First-principles data

- a free-standing (001) film of 6 cation layers cut from antipolar orthorhombic (Pbca) Hf0.5Zr0.5O2, indexed on a 10.0 × 5.2 × 5.1 Å cell, Hf and Zr in alternate planes, at +3% biaxial strain, bare: r2SCAN on r2SCAN+rVV10 geometries (remark: not checked against measurements; it may have no barrier to the lower form; only metastable) surface energy γ (mean of both faces, relative to the equally strained crystal) 1.66 J/m², energy difference ΔE relative to the undeformed monoclinic (P21/c) bulk crystal 598.1 meV per cation, magnitude of the vacuum potential step across the slab 0.16 eV